Calculated properties

crystal	case	theory	remark	C_Q(⁷¹Ga) [MHz]
amorphous oxide of In and Ga in the atomic ratio 1:2	Ga atom (bonded to 5 O at 1.85 to 2.05 Å), defect-free quenched configuration #3	LAK on r²SCAN geometries	such values missed their lab check; a learned potential made the glass	26.2